DFT results

We ran HSE06 hybrid DFT on Pb4CdSe2Te3 (space group I4mm, No. 107) and found that its calculated direct band gap is 0.853 eV.
When SrFeAl2 intermetallic (space group P2_1/m, No. 11) is calculated with DFT (PBEsol), the magnetization M is 0.00 μB per atom.
We ran DFT (PBEsol) on a 2D slab of tungsten disulphide (in-plane εxx = εyy = -1%) and found that its electron affinity (EA) is 3.74 eV.
We ran DFT (PBEsol) on RhRu6Pt intermetallic (space group P-6m2, No. 187) and found that its average DOS within approximately ±0.2 eV of the Fermi level is 0.975 states/eV per atom, its G_VRH is 174.2 GPa, its isotropic Young's modulus in the Voigt–Reuss–Hill (VRH) scheme is 445.6 GPa, its c11 is 590.6 GPa, its c12 is 204.3 GPa and its c13 is 194.4 GPa.
When indium tin fluoride (In2SnF4) (space group I4/mmm, No. 139) is calculated with evGW0@r²SCAN, the calculated Eg is 1.99 eV.
When La4As2SbBi (space group P2/m, No. 10) (uniaxial strain ε = -2.4% along [100]) is calculated with PET-OMAD-S (machine-learned potential), the volume per atom is 31.7 Å3/atom.
When Mo6NiGa intermetallic (space group Pm-3, No. 200) is calculated with r²SCAN+rVV10, the average DOS within approximately ±0.2 eV of the Fermi level is 0.675 states/eV per atom.
When sodium tin sulfide (Na6SnS4) (space group P6_3mc, No. 186) is calculated with SOGGA, the calculated Eg is 1.03 eV.